Simulation summary

According to PET-MAD-S 1.6 (machine-learned potential), Ca4Zn2Al [R-3m, rhombohedral] has a B0 of 29 GPa.
According to hybrid DFT (HSE06), a fcc Pt(311) slab (7.1 Å slab) has a work function φ of 5.70 eV. In the lab, Pt (Fm-3m) shows a work function of 5.32 eV (Richardson plot, thermionic emission).
According to hybrid DFT (HSE06), Sn2Pt2S7Te [Cm, monoclinic] has a unit-cell parameter a of 12.47 Å, a lattice parameter b of 7.309 Å and a lattice parameter c of 7.371 Å.
According to DFT (r2SCAN), Sr4RuGaO8 [Cmmm, orthorhombic] (remark: not the ground state) has a highest spin magnetic moment among all atomic sites of 1.994 μ_B.
At the HSEsol level, a (001) film of Ba4PtP (about 10 Å thick (on the ordered crystal's own axes), with Au for the outermost Pt) shows a computed VBM–CBM gap of 0.00 eV.
At the PET-OMAD-S (machine-learned potential) level, Pd8Ga2Ge [Immm] shows an average volume per atom of 14.7 Å³/atom.
At the DFT (r2SCAN) level, S substituting for P in chalcopyrite CdGeP2 [I-42d] (1 in 16) shows a unit-cell parameter a of 5.759 Å, a lattice parameter c of 10.92 Å, an average bond length at the dopant site (4 nearest neighbors) of 2.541 Å and a relative change in mean atomic volume of 0.745 %.
At the DFT (r2SCAN) level, a Mg3Y3Au2Cu(10-10) slab [P-62m, hexagonal] (13.0 Å slab) shows a computed VBM–CBM gap of 0.00 eV.
According to hybrid DFT (HSE06), MgLa2 [P4/mmm, tetragonal] has a computed VBM–CBM gap of 0.00 eV.
At the rVV10 level, a W_Si center (site 2 of 2) in SiSe2 [P21/c, monoclinic] (sublattice concentration 1/8) shows a substitution energy of 2.06 eV.
At the DFT (r2SCAN) level, a V_Ag[0] center (site 1 of 3) in Ba2Ag4Ga3Al [C222, orthorhombic] (30-atom supercell) shows a mean outward relaxation of the nearest neighbours around the defect of -0.045 Å and a maximum host-atom displacement of 0.316 Å.
At the PET-MAD-S 1.6 (machine-learned potential) level, Ag5Cu4 [Fmmm, orthorhombic] shows a lowest zone-center optical phonon frequency (negative if imaginary) of 46.82 cm⁻¹.
According to DFT (PBEsol), a Ni3Sn2Sb(110) slab [Cmcm, orthorhombic] (5.9 Å slab) has an E_surf of 1.36 J m-2.
At the r2SCAN+D3(BJ)-ATM level, a neutral In vacancy in Ti3InO [Cmcm] (30-atom cell, from the pure elements) shows a defect formation energy of 2.71 eV.
At the hybrid DFT (HSE06) level, a Zn_Cd center (next to 1 Se and 3 Te) in Cd2SeTe [P3m1, trigonal] (sublattice concentration 1/16) (remark: doubtful: it includes the strain energy of another functional's geometry) shows a substitution energy of -0.16 eV.
At the DFT (PBEsol) level, CdZn3Sn2O8 [R-3m] shows a computed HOMO-LUMO gap of 0.255 eV.
According to vdW-DF-cx, a neutral Se vacancy (site 5 of 7) in Hf3ZrSe7Te [P3m1] (36-atom cell, from the pure elements) (remark: doubtful: it includes the strain energy of another functional's geometry) has a defect formation energy of 3.97 eV.
According to hybrid DFT (HSE06), Ga5Sb2AsSe3 [Pmm2, orthorhombic] has an E_f of -0.46 eV atom⁻¹.
According to HSE12s, a Se_I center (site 2 of 2) in InSnI3 [Cmcm, orthorhombic] (sublattice concentration 1/18) has a computed widest gap in the density of states around EF of 0.772 eV, a computed HOMO-LUMO gap of 0.765 eV, a total spin magnetic moment of the cell of 1 μ_B and a highest spin magnetic moment among all atomic sites of 0.287 μ_B.
At the DFT (r2SCAN) level, a NaTlO2(101) slab [I41/amd, tetragonal] (4.3 Å slab) shows a computed minimum direct energy gap of 2.025 eV.
At the PET-OMat-S (machine-learned potential) level, Nb2VW [Fm-3m, cubic] shows a vL (polycrystal) of 4.604 km/s, a speed of sound (shear waves, polycrystal) of 1.496 km/s and an elastic-constant Debye temperature TD of 198.7 K.
At the hybrid DFT (HSE06) level, a Lu2Pt(010) slab [Pnma, orthorhombic] (9.2 Å slab) shows a work function φ of 3.17 eV.
According to DFT (r2SCAN), a N_i[0] center in CaCo2SiGe [I4mm, tetragonal] (25-atom supercell) has a maximum host-atom displacement of 0.456 Å.
At the hybrid DFT (HSE06) level, a Na6CdGe2(010) slab [C2/m, monoclinic] (5.2 Å slab) shows a DOS within ~0.2 eV of EF of 0.178 states/eV per atom.
According to MS-PBEl, a Te_Zn center (site 2 of 3) in 6H-ZnS (sublattice concentration 1/24) has a computed widest gap in the density of states around EF of 0.980 eV and a computed HOMO-LUMO gap of 0.980 eV. Experimentally, undoped ZnS (6H, P63mc) has a band gap of 3.84 eV.
According to PET-OMat-S (machine-learned potential), a Rh_Fe[0] center in SrFeRhAs2 [I-4m2, tetragonal] (25-atom supercell, elemental reference states) has a defect formation energy of -0.87 eV.
At the vdW-DF-C09 level, Ag3Cu [P4/nmm] shows a computed VBM–CBM gap of 0.00 eV.
According to OFR2, a SrRhPdP2(100) slab [I-4m2, tetragonal] (8.3 Å slab) (remark: doubtful: it includes the strain energy of another functional's geometry) has an E_surf of 0.92 J m-2.
At the DFT (r2SCAN) level, a neutral Ge vacancy (next to 5 Ge, 3 Nb and 2 Ta) in TaNbGe4 [C2/m] (48-atom cell, from the pure elements) shows a defect formation energy of 2.55 eV.
At the DFT (r2SCAN) level, a NiSeS(001) slab [P213, cubic] (11.3 Å slab) shows a DOS within ~0.2 eV of EF of 0.651 states/eV per atom.
At the rMS-RPBEl level, Hf2RuZn [P4/mmm, tetragonal] shows a DOS within ~0.2 eV of EF of 0.350 states/eV per atom.
According to PET-MAD-S 1.6 (machine-learned potential), LaPtAu3 [Imm2, orthorhombic] has an average volume per atom of 21.0 Å³/atom.